Computed values

formula; case; theory; remark; result
slab model of the monoclinic HfO2 (110) surface (P21/c, free-standing, 3 cation layers); bare surfaces; r²SCAN+rVV10; "not checked against measurements; it may have no barrier to the lower form; only metastable"; "⟨M–O⟩ bond length of 2-coordinated O at the lower-vacuum-level termination 2.02 Å; mean Bader (AIM) charge per O atom bonded to 2 cations at the face whose vacuum level lies lower -1.26 e; ⟨M–O⟩ bond length of 3-coordinated O at the lower-vacuum-level termination 2.18 Å; mean Bader (AIM) charge per O atom bonded to 3 cations at the face whose vacuum level lies lower -1.34 e"
slab model of the monoclinic Hf0.5Zr0.5O2 (111) surface (P21/c, free-standing, 4 cation layers); layered order with Hf and Zr each on every other plane, no surface passivation; r²SCAN+rVV10; not checked against measurements; "avg. bond length of surface O (CN = 2) 2.00 Å; average net atomic charge (Bader) of surface oxygen with 2 cation neighbors -1.26 e; avg. bond length of surface O (CN = 3) 2.15 Å; average net atomic charge (Bader) of surface oxygen with 3 cation neighbors -1.33 e; avg. bond length of surface O (CN = 4) 2.21 Å; average net atomic charge (Bader) of surface oxygen with 4 cation neighbors -1.35 e"
free-standing (100) slab of polar orthorhombic (Pca21) ZrO2 with 6 cation layers; polar axis along c, each face with 1 extra O in peroxide form per 26 Å² surface cell; r²SCAN+rVV10; "not checked against measurements; it may have no barrier to the lower form; only metastable"; "avg. bond length of surface O (CN = 2) 2.01 Å; average net atomic charge (Bader) of surface oxygen with 2 cation neighbors -1.24 e; avg. bond length of surface O (CN = 3) 2.12 Å; average net atomic charge (Bader) of surface oxygen with 3 cation neighbors -1.31 e; avg. bond length of surface O (CN = 4) 2.24 Å; average net atomic charge (Bader) of surface oxygen with 4 cation neighbors -1.34 e"
free-standing TiO2(110) (α-PbO2-type parent phase, Pbcn, No. 60, thickness of 6 cation layers); indices in the a, b, c = 4.5, 5.5, 4.9 Å setting, adsorbate-free; r²SCAN+rVV10; not checked against measurements; "avg. bond length of surface O (CN = 2) 1.84 Å; average net atomic charge (Bader) of surface oxygen with 2 cation neighbors -1.03 e; avg. bond length of surface O (CN = 3) 1.96 Å; average net atomic charge (Bader) of surface oxygen with 3 cation neighbors -1.21 e"